DFT results

Calculations on NaMnAs in No. 129 with r2SCAN+rVV10 yield a calculated lowest direct bandgap of 1.27 eV. With r2SCAN meta-GGA, we obtain for CoPt₂Se₄ in No. 227 a V/N of 19.9 Å³/atom. Calculations on Tl₂Cd₃Te₄ in No. 122 with r2SCAN+rVV10 yield a net spin moment of 0.00 μ_B/atom. With r2SCAN meta-GGA, we obtain for L10 NiCu a largest atomic magnetic moment of 0.37 Bohr magnetons, a spontaneous magnetization of 0.20 T, an unsigned degree of spin polarisation at E_F of 57 % and a magnetic energy difference ΔE = E_other − E_FM (lowest-energy other order) of 6 meV per magnetic atom. Calculations on CoBrCl in Cc with r2SCAN meta-GGA yield a D_calc of 3.45 g cm⁻³, an energy above the lowest-energy combination of other phases of 19 meV/atom and an atomization energy per atom of 3.27 eV atom⁻¹. Calculations on Ni₃TeO₆ in No. 146 with r2SCAN+rVV10 yield a D_calc of 6.48 g cm⁻³, an energy above the lowest-energy combination of other phases of -33 meV/atom and an atomization energy per atom of 4.66 eV atom⁻¹. Calculations on RbCoO₂ in No. 29 with r2SCAN+U yield a net spin moment of 0.00 μ_B/atom. With r2SCAN meta-GGA, we obtain for Pd4In3Al in Pm-3m a net spin moment of 0.00 μ_B/atom.